{"formula": "bare Cu(111) surface", "case": "surface Cu atom (bonded to 9 Cu, and to Ga of the adsorbate; level with the adsorbate-free surface's top heavy atom; one of 2 alike) beside reacted GaI3 (split into GaI (on Cu) and 2 × I (on Cu)), adsorbed at a surface density of 1.14 × 10¹⁴ per cm²", "xc": "r²SCAN ΔSCF on r²SCAN+rVV10 geometries", "remark": "its lab check passed, but had no case like this; other products may be lower", "BE(Cu 2p3/2) relative to the Fermi edge with single-line experimental calibration [eV]": 932.94, "XPS chemical shift of Cu 2p3/2 from the substrate component [eV]": 0.14, "initial-state component of the Cu 2p3/2 binding energy shift with respect to the substrate line [eV]": 0.10, "relaxation contribution to the Cu 2p3/2 chemical shift with respect to the substrate peak [eV]": 0.04}
{"formula": "(101)-oriented α-cristobalite SiO₂ with a single-silanol surface concentration of 4.9 × 10¹⁴ cm⁻²", "case": "Cu atom (in C5H12CuNO; bonded to O and N, and to 2 O of the surface) of the adsorbed product of the step O-H* + Cu(dmap)2 → O-Cu(dmap)* + Hdmap (dmap = 1-dimethylamino-2-propoxo), adsorbed at a surface density of 0.61 × 10¹⁴ per cm²", "xc": "HSE06 ΔSCF on r²SCAN+rVV10 geometries", "remark": "its lab check passed, but had no case like this; its calibration, in a metal, may not carry over; the product may have lower forms; about the mean of a spin-split line; less sure for a transition metal in a compound", "Cu 2p3/2 core ionization energy (relative to the vacuum level of the surface with no adsorbate, calibrated using one experimental peak) [eV]": 940.32}
{"formula": "clean (111)-oriented Cu₂O surface", "case": "surface Cu atom (bonded to O; 1.0 Å below the adsorbate-free surface's top heavy atom; one of 3 alike) beside reacted SiH2(NHtBu)2 (split into C8H21N2Si (on Cu and O) and OH (with O from the slab, with no bond to the surface)), adsorbed at a surface density of 0.81 × 10¹⁴ per cm²", "xc": "r²SCAN ΔSCF on r²SCAN+rVV10 geometries", "remark": "its lab check passed, but had no case like this; another termination may be more stable; the surface is metastable, as it has a lower form; includes a rearrangement of the slab; its calibration, in a metal, may not carry over; other products may be lower; less sure for a transition metal in a compound", "Cu 2p3/2 core ionization energy (relative to the vacuum level of the surface with no adsorbate, calibrated using one experimental peak) [eV]": 937.54}